First-principles data

NiW [#123], biaxially strained by +1.6% in the (001) plane by LDA → V/N 12.8 Å³ per atom
corundum-type In2O3 [#167], biaxially strained by -1.6% in the (0001) plane by PET-MAD-S 1.6 (machine-learned potential) → strain energy per atom 6.947 meV atom⁻¹, average in-plane stress (tensile positive) -5.548 GPa